Relaxed structures from a DFT study of interstitial Pd at the Lomer edge dislocation in Ge (Fd-3m)

They can include metastable forms and reference structures, such as a clean host or a free molecule. Learned potentials proposed many of the starting structures, and made any amorphous part.

The defect in the dipole's cell (Ge560Pd), relaxed in r2SCAN:
561
Lattice="19.962 -20.1924 -2.0262 19.9653 20.1924 1.9898 0 0 16.0607" pbc="T T T"
Ge 20.071 -18.023 -0.015
Ge 22.17 -16.585 -0.02
Ge 18.218 -16.506 -0.001
Ge 20.491 -12.265 -0.017
Ge 24.495 -12.274 -0.024
Ge 16.585 -12.211 -0.013
Ge 12.656 -12.092 -0.012
Ge 26.56 -10.854 -0.026
Ge 10.643 -10.768 -0.01
Ge 14.658 -10.767 -0.013
Ge 18.556 -10.793 -0.015
Ge 22.496 -10.818 -0.022
Ge 8.646 -6.777 -0.008
Ge 12.635 -6.776 -0.012
Ge 16.504 -6.614 -0.014
Ge 20.367 -6.497 -0.02
Ge 24.377 -6.467 -0.024
Ge 28.42 -6.386 -0.028
Ge 32.647 -6.329 -0.029
Ge 10.64 -5.476 -0.01
Ge 6.784 -5.267 -0.008
Ge 14.496 -5.267 -0.012
Ge 18.333 -5.058 -0.017
Ge 22.297 -5.035 -0.021
Ge 26.323 -4.955 -0.025
Ge 30.484 -4.954 -0.027
Ge 34.825 -4.949 -0.031
Pd 31.54 -2.616 -0.019
Ge 9.403 -1.312 -0.01
Ge 11.892 -1.313 -0.011
Ge 5.656 -0.82 -0.005
Ge 15.643 -0.819 -0.016
Ge 1.645 -0.737 -0.003
Ge 19.67 -0.744 -0.018
Ge 23.702 -0.69 -0.021
Ge 37.561 -0.666 -0.035
Ge 27.807 -0.564 -0.024
Ge 33.666 -0.382 -0.033
Ge 33.162 -1.871 1.856
Ge 19.7 -19.435 1.989
Ge 22.34 -15.153 1.989
Ge 18.378 -15.107 2.005
Ge 20.409 -13.682 1.996
Ge 24.427 -13.738 1.986
Ge 16.521 -13.579 1.997
Ge 10.642 -9.433 1.998
Ge 14.655 -9.429 1.995
Ge 18.55 -9.401 1.994
Ge 22.486 -9.371 1.988
Ge 26.543 -9.365 1.993
Ge 30.599 -9.336 1.98
Ge 8.631 -8.107 2
Ge 12.652 -8.106 1.996
Ge 16.578 -7.982 1.994
Ge 20.475 -7.921 1.991
Ge 24.482 -7.925 1.988
Ge 28.547 -7.855 1.999
Ge 10.644 -4.175 1.997
Ge 6.877 -3.906 1.999
Ge 14.413 -3.907 1.996
Ge 18.15 -3.641 1.99
Ge 22.109 -3.603 1.988
Ge 26.168 -3.505 1.99
Ge 35.031 -3.469 1.957
Ge 30.313 -3.36 1.974
Ge 8.875 -2.598 1.997
Ge 12.414 -2.601 1.998
Ge 5.207 -2.217 2.002
Ge 16.083 -2.217 1.992
Ge 20.019 -2.152 1.99
Ge 24.009 -2.108 1.989
Ge 37.208 -2.097 1.966
Ge 28.111 -1.987 1.994
Ge 8.284 1.974 2.002
Ge 13.014 1.974 1.994
Ge 4.122 2.118 2.006
Ge 17.18 2.116 1.99
Ge 21.2 2.159 1.988
Ge 25.154 2.218 1.984
Ge 36.132 2.282 2.005
Ge 28.855 2.578 1.964
Ge 32.396 2.612 1.976
Ge 10.647 3.244 1.998
Ge 6.314 3.5 2.002
Ge 14.983 3.499 1.994
Ge 19.096 3.604 1.991
Ge 23.081 3.641 1.987
Ge 26.848 3.887 1.974
Ge 34.401 3.914 1.981
Ge 30.613 4.172 1.977
Ge 8.617 7.827 1.999
Ge 12.671 7.831 1.996
Ge 16.755 7.922 1.993
Ge 20.768 7.92 1.988
Ge 24.671 7.975 1.983
Ge 28.597 8.099 1.982
Ge 10.64 9.335 1.998
Ge 14.686 9.345 1.995
Ge 18.757 9.371 1.992
Ge 22.699 9.396 1.985
Ge 26.594 9.422 1.983
Ge 24.74 13.58 1.983
Ge 16.829 13.738 1.993
Ge 20.866 13.698 1.989
Ge 22.906 15.135 1.987
Ge 18.929 15.161 1.99
Ge 33.403 -0.548 3.948
Ge 20.055 -18.031 3.998
Ge 22.158 -16.589 3.995
Ge 18.179 -16.544 3.997
Ge 20.491 -12.263 4.003
Ge 24.493 -12.277 3.997
Ge 16.583 -12.211 4.004
Ge 12.654 -12.093 4.005
Ge 26.557 -10.859 4
Ge 10.642 -10.769 4.006
Ge 14.656 -10.768 4.003
Ge 18.555 -10.794 4.002
Ge 22.497 -10.818 3.999
Ge 8.646 -6.776 4.007
Ge 12.637 -6.775 4.003
Ge 16.51 -6.611 4.002
Ge 20.379 -6.493 3.997
Ge 24.406 -6.457 3.995
Ge 28.534 -6.312 3.991
Ge 32.674 -6.297 3.967
Ge 10.641 -5.476 4.005
Ge 6.785 -5.267 4.007
Ge 14.5 -5.267 4.003
Ge 18.342 -5.057 3.998
Ge 22.316 -5.034 3.996
Ge 26.37 -4.96 3.995
Ge 34.833 -4.933 3.966
Ge 30.598 -4.789 4.009
Ge 9.399 -1.312 4.006
Ge 11.889 -1.311 4.005
Ge 5.644 -0.82 4.011
Ge 15.644 -0.819 4
Ge 1.619 -0.741 4.013
Ge 19.671 -0.743 3.999
Ge 23.705 -0.689 3.998
Ge 37.513 -0.682 3.978
Ge 27.802 -0.551 3.998
Ge 7.87 0.558 4.009
Ge 13.419 0.558 4.002
Ge 3.772 0.698 4.012
Ge 17.518 0.698 3.998
Ge 21.554 0.752 3.996
Ge 25.585 0.825 3.996
Ge 35.639 0.836 3.972
Ge 29.366 1.296 3.978
Ge 31.863 1.31 3.974
Ge 10.647 4.78 4.006
Ge 6.44 4.961 4.01
Ge 14.854 4.962 4.002
Ge 18.919 5.038 3.998
Ge 22.899 5.058 3.994
Ge 26.755 5.253 3.984
Ge 34.475 5.27 3.988
Ge 30.61 5.47 3.987
Ge 8.595 6.311 4.008
Ge 12.696 6.313 4.005
Ge 16.827 6.456 4.002
Ge 20.861 6.493 3.997
Ge 24.742 6.6 3.988
Ge 28.613 6.768 3.99
Ge 32.606 6.771 3.986
Ge 14.691 10.846 4.006
Ge 18.759 10.823 4
Ge 22.699 10.791 3.993
Ge 26.594 10.761 3.991
Ge 24.671 12.21 3.992
Ge 16.759 12.274 4.001
Ge 20.771 12.271 3.996
Ge 12.673 12.354 4.002
Ge 19.144 16.599 3.994
Ge 23.104 16.552 3.995
Ge 21.238 18.045 3.992
Ge 19.69 -19.441 6.004
Ge 22.335 -15.158 6.003
Ge 18.358 -15.13 6.006
Ge 20.395 -13.697 6.004
Ge 24.422 -13.742 6.002
Ge 16.515 -13.586 6.009
Ge 10.642 -9.431 6.013
Ge 14.656 -9.427 6.009
Ge 18.553 -9.398 6.007
Ge 22.495 -9.364 6.002
Ge 26.562 -9.344 5.998
Ge 30.609 -9.324 5.991
Ge 8.63 -8.107 6.014
Ge 12.652 -8.105 6.011
Ge 16.58 -7.981 6.009
Ge 20.48 -7.919 6.005
Ge 24.492 -7.919 6.002
Ge 28.573 -7.827 6
Ge 10.643 -4.174 6.013
Ge 6.871 -3.906 6.014
Ge 14.416 -3.905 6.011
Ge 18.162 -3.64 6.005
Ge 22.141 -3.599 6.002
Ge 26.253 -3.493 5.999
Ge 34.959 -3.488 5.986
Ge 30.607 -3.224 5.995
Ge 8.872 -2.599 6.013
Ge 12.415 -2.6 6.012
Ge 5.196 -2.219 6.018
Ge 16.09 -2.217 6.007
Ge 20.037 -2.153 6.005
Ge 24.054 -2.109 6.003
Ge 37.158 -2.103 5.984
Ge 28.224 -1.97 5.999
Ge 32.99 -1.96 5.973
Ge 8.279 1.973 6.017
Ge 13.012 1.974 6.01
Ge 4.112 2.115 6.021
Ge 17.179 2.116 6.006
Ge 21.199 2.159 6.004
Ge 25.149 2.221 6.002
Ge 36.073 2.224 5.986
Ge 28.839 2.587 5.989
Ge 32.385 2.59 5.99
Ge 10.645 3.244 6.014
Ge 6.308 3.498 6.017
Ge 14.982 3.499 6.01
Ge 19.094 3.605 6.007
Ge 23.077 3.643 6.004
Ge 26.837 3.896 5.995
Ge 34.386 3.901 5.99
Ge 30.61 4.164 5.991
Ge 8.619 7.829 6.017
Ge 12.671 7.832 6.012
Ge 16.755 7.923 6.01
Ge 20.767 7.921 6.004
Ge 24.672 7.973 5.997
Ge 28.597 8.097 5.998
Ge 10.643 9.339 6.015
Ge 14.686 9.346 6.013
Ge 18.757 9.371 6.007
Ge 22.7 9.395 6
Ge 26.593 9.421 5.999
Ge 24.74 13.581 5.999
Ge 16.835 13.748 6.004
Ge 20.867 13.7 6.004
Ge 22.906 15.135 6.001
Ge 18.931 15.165 6.001
Ge 20.054 -18.033 8.011
Ge 22.156 -16.591 8.008
Ge 18.179 -16.545 8.011
Ge 20.493 -12.263 8.005
Ge 24.498 -12.271 8.005
Ge 16.584 -12.211 8.013
Ge 12.654 -12.093 8.016
Ge 10.642 -10.769 8.019
Ge 14.656 -10.768 8.015
Ge 18.556 -10.794 8.012
Ge 22.498 -10.817 8.004
Ge 26.565 -10.849 8.004
Ge 8.646 -6.776 8.022
Ge 12.638 -6.774 8.018
Ge 16.512 -6.61 8.016
Ge 20.385 -6.492 8.011
Ge 24.418 -6.451 8.007
Ge 28.553 -6.301 8.004
Ge 32.662 -6.294 8.001
Ge 10.641 -5.476 8.02
Ge 6.783 -5.267 8.022
Ge 14.501 -5.267 8.018
Ge 18.346 -5.057 8.013
Ge 22.325 -5.034 8.01
Ge 26.39 -4.956 8.006
Ge 34.823 -4.946 7.999
Ge 30.606 -4.765 8.003
Ge 9.398 -1.312 8.02
Ge 11.889 -1.312 8.02
Ge 5.64 -0.822 8.026
Ge 15.646 -0.82 8.014
Ge 1.611 -0.744 8.028
Ge 19.676 -0.745 8.013
Ge 23.716 -0.692 8.01
Ge 37.5 -0.689 7.995
Ge 27.823 -0.555 8.006
Ge 33.399 -0.553 7.998
Ge 7.867 0.556 8.024
Ge 13.419 0.557 8.017
Ge 3.766 0.696 8.027
Ge 17.521 0.698 8.013
Ge 21.56 0.75 8.01
Ge 25.594 0.822 8.008
Ge 35.627 0.831 7.996
Ge 29.365 1.305 8.003
Ge 31.859 1.307 8.002
Ge 10.646 4.78 8.021
Ge 6.438 4.96 8.025
Ge 14.853 4.963 8.018
Ge 18.917 5.039 8.014
Ge 22.897 5.06 8.01
Ge 26.75 5.256 8.005
Ge 34.471 5.259 8
Ge 30.61 5.462 8.002
Ge 8.595 6.311 8.024
Ge 12.695 6.314 8.02
Ge 16.826 6.457 8.018
Ge 20.859 6.495 8.012
Ge 24.739 6.603 8.006
Ge 28.614 6.764 8.004
Ge 32.604 6.765 8
Ge 18.757 10.826 8.014
Ge 22.699 10.79 8.008
Ge 26.593 10.762 8.006
Ge 14.687 10.86 8.015
Ge 24.67 12.21 8.007
Ge 16.758 12.282 8.013
Ge 20.771 12.272 8.011
Ge 12.672 12.382 8.015
Ge 19.109 16.597 8.011
Ge 23.088 16.552 8.009
Ge 21.214 18.042 8.009
Ge 19.699 -19.436 10.021
Ge 22.339 -15.155 10.013
Ge 18.378 -15.107 10.004
Ge 20.408 -13.683 10.009
Ge 24.426 -13.741 10.009
Ge 16.521 -13.58 10.02
Ge 10.643 -9.433 10.027
Ge 14.657 -9.429 10.023
Ge 18.553 -9.4 10.02
Ge 22.492 -9.369 10.013
Ge 26.561 -9.345 10.01
Ge 30.609 -9.324 10.012
Ge 8.631 -8.107 10.029
Ge 12.653 -8.106 10.025
Ge 16.58 -7.983 10.022
Ge 20.479 -7.921 10.017
Ge 24.49 -7.922 10.01
Ge 28.573 -7.827 10.007
Ge 10.643 -4.175 10.028
Ge 6.871 -3.906 10.029
Ge 14.416 -3.906 10.025
Ge 18.162 -3.64 10.02
Ge 22.141 -3.599 10.016
Ge 26.253 -3.493 10.011
Ge 34.959 -3.488 10.011
Ge 30.607 -3.224 10.01
Ge 8.872 -2.599 10.028
Ge 12.415 -2.601 10.027
Ge 5.196 -2.219 10.033
Ge 16.09 -2.217 10.022
Ge 20.037 -2.153 10.02
Ge 24.054 -2.11 10.017
Ge 37.157 -2.103 10.006
Ge 28.225 -1.97 10.013
Ge 32.99 -1.96 10.025
Ge 8.279 1.972 10.031
Ge 13.013 1.973 10.024
Ge 4.112 2.114 10.035
Ge 17.179 2.116 10.02
Ge 21.199 2.159 10.017
Ge 25.149 2.221 10.014
Ge 36.072 2.223 10.006
Ge 28.839 2.586 10.017
Ge 32.385 2.59 10.013
Ge 10.645 3.242 10.027
Ge 6.308 3.497 10.031
Ge 14.982 3.499 10.024
Ge 19.095 3.604 10.02
Ge 23.077 3.642 10.017
Ge 26.837 3.895 10.014
Ge 34.386 3.9 10.01
Ge 30.61 4.163 10.013
Ge 8.623 7.834 10.029
Ge 12.673 7.836 10.026
Ge 16.753 7.928 10.024
Ge 20.766 7.922 10.019
Ge 24.672 7.972 10.016
Ge 28.597 8.097 10.011
Ge 10.647 9.347 10.028
Ge 14.684 9.356 10.025
Ge 18.756 9.375 10.022
Ge 22.7 9.395 10.016
Ge 26.594 9.421 10.013
Ge 24.738 13.582 10.014
Ge 16.833 13.747 10.024
Ge 20.864 13.701 10.019
Ge 22.903 15.135 10.017
Ge 18.925 15.163 10.02
Ge 20.071 -18.023 12.024
Ge 22.17 -16.585 12.022
Ge 18.219 -16.505 12.009
Ge 20.49 -12.266 12.023
Ge 24.493 -12.278 12.016
Ge 16.585 -12.211 12.029
Ge 12.656 -12.092 12.033
Ge 26.557 -10.86 12.009
Ge 10.643 -10.768 12.035
Ge 14.658 -10.768 12.03
Ge 18.556 -10.793 12.027
Ge 22.496 -10.82 12.02
Ge 8.647 -6.777 12.037
Ge 12.638 -6.776 12.033
Ge 16.51 -6.613 12.03
Ge 20.379 -6.495 12.024
Ge 24.405 -6.459 12.017
Ge 28.534 -6.312 12.017
Ge 32.675 -6.298 12.035
Ge 10.641 -5.476 12.035
Ge 6.785 -5.267 12.037
Ge 14.5 -5.268 12.032
Ge 18.342 -5.058 12.027
Ge 22.316 -5.035 12.023
Ge 26.37 -4.961 12.016
Ge 34.833 -4.934 12.031
Ge 30.6 -4.787 11.998
Ge 9.399 -1.312 12.035
Ge 11.89 -1.312 12.034
Ge 5.644 -0.821 12.041
Ge 15.644 -0.82 12.029
Ge 1.619 -0.741 12.043
Ge 19.671 -0.744 12.026
Ge 23.706 -0.689 12.021
Ge 37.513 -0.683 12.012
Ge 27.802 -0.551 12.014
Ge 7.87 0.557 12.039
Ge 13.419 0.557 12.031
Ge 3.772 0.698 12.043
Ge 17.518 0.698 12.027
Ge 21.554 0.751 12.024
Ge 25.585 0.825 12.02
Ge 35.639 0.835 12.02
Ge 29.366 1.296 12.028
Ge 31.863 1.31 12.029
Ge 10.648 4.78 12.034
Ge 6.441 4.961 12.037
Ge 14.854 4.962 12.031
Ge 18.918 5.038 12.027
Ge 22.899 5.058 12.025
Ge 26.755 5.252 12.025
Ge 34.475 5.27 12.012
Ge 30.61 5.47 12.018
Ge 8.597 6.312 12.034
Ge 12.697 6.314 12.033
Ge 16.827 6.457 12.029
Ge 20.861 6.494 12.026
Ge 24.742 6.6 12.024
Ge 28.613 6.767 12.019
Ge 32.606 6.771 12.014
Ge 18.757 10.826 12.03
Ge 22.698 10.791 12.023
Ge 26.594 10.762 12.02
Ge 14.686 10.859 12.036
Ge 24.67 12.21 12.021
Ge 16.758 12.282 12.034
Ge 20.77 12.273 12.026
Ge 12.672 12.382 12.039
Ge 19.109 16.597 12.03
Ge 23.088 16.552 12.025
Ge 21.214 18.041 12.026
Ge 33.402 -0.549 12.05
Ge 19.733 -19.431 14.035
Ge 22.341 -15.153 14.032
Ge 18.374 -15.113 14.035
Ge 20.406 -13.687 14.033
Ge 24.427 -13.738 14.027
Ge 16.523 -13.577 14.039
Ge 10.642 -9.432 14.042
Ge 14.656 -9.429 14.039
Ge 18.55 -9.402 14.036
Ge 22.486 -9.372 14.029
Ge 26.543 -9.365 14.016
Ge 30.599 -9.336 14.024
Ge 8.631 -8.107 14.044
Ge 12.652 -8.106 14.04
Ge 16.578 -7.982 14.038
Ge 20.475 -7.921 14.033
Ge 24.482 -7.925 14.025
Ge 28.547 -7.856 14.007
Ge 10.644 -4.176 14.043
Ge 6.877 -3.907 14.044
Ge 14.413 -3.908 14.04
Ge 18.15 -3.642 14.035
Ge 22.11 -3.604 14.03
Ge 26.17 -3.506 14.02
Ge 35.028 -3.47 14.04
Ge 30.323 -3.354 14.033
Ge 8.875 -2.599 14.043
Ge 12.414 -2.601 14.042
Ge 5.206 -2.218 14.049
Ge 16.083 -2.217 14.037
Ge 20.02 -2.153 14.034
Ge 24.01 -2.109 14.03
Ge 37.206 -2.097 14.024
Ge 28.114 -1.987 14.018
Ge 8.284 1.974 14.045
Ge 13.014 1.974 14.039
Ge 4.123 2.118 14.048
Ge 17.18 2.116 14.035
Ge 21.2 2.159 14.032
Ge 25.154 2.218 14.031
Ge 36.134 2.283 13.986
Ge 28.855 2.578 14.042
Ge 32.396 2.611 14.028
Ge 10.647 3.244 14.042
Ge 6.314 3.5 14.044
Ge 14.983 3.499 14.039
Ge 19.096 3.604 14.035
Ge 23.081 3.641 14.032
Ge 26.849 3.887 14.034
Ge 34.402 3.913 14.02
Ge 30.613 4.171 14.027
Ge 8.619 7.829 14.042
Ge 12.671 7.832 14.041
Ge 16.755 7.922 14.037
Ge 20.767 7.92 14.033
Ge 24.671 7.975 14.029
Ge 28.597 8.099 14.026
Ge 10.643 9.338 14.041
Ge 14.686 9.346 14.038
Ge 18.757 9.371 14.036
Ge 22.699 9.396 14.03
Ge 26.594 9.422 14.028
Ge 24.74 13.581 14.028
Ge 16.835 13.748 14.043
Ge 20.867 13.7 14.035
Ge 22.906 15.134 14.033
Ge 18.931 15.165 14.039
Ge 33.155 -1.876 14.142
Ge 13.419 0.558 16.047
Ge 17.518 0.698 16.043
Ge 21.553 0.752 16.04
Ge 25.589 0.819 16.038
Ge 35.794 0.967 16.024
Ge 29.406 1.261 16.034
Ge 31.923 1.303 16.032
Ge 14.854 4.962 16.047
Ge 18.919 5.038 16.043
Ge 22.899 5.057 16.04
Ge 26.753 5.258 16.035
Ge 34.48 5.27 16.03
Ge 30.612 5.475 16.032
Ge 12.696 6.313 16.049
Ge 16.827 6.456 16.046
Ge 20.861 6.493 16.042
Ge 24.74 6.603 16.036
Ge 28.613 6.77 16.034
Ge 32.61 6.771 16.031
Ge 14.691 10.846 16.045
Ge 18.759 10.823 16.044
Ge 22.699 10.791 16.038
Ge 26.594 10.762 16.036
Ge 24.671 12.21 16.036
Ge 16.759 12.274 16.046
Ge 20.771 12.271 16.041
Ge 19.141 16.599 16.047
Ge 23.103 16.552 16.04
Ge 21.237 18.044 16.043
Ge 7.878 0.559 16.054
Ge 3.789 0.702 16.058
Ge 10.647 4.779 16.05
Ge 6.441 4.961 16.053
Ge 8.595 6.311 16.051
Ge 12.673 12.354 16.052
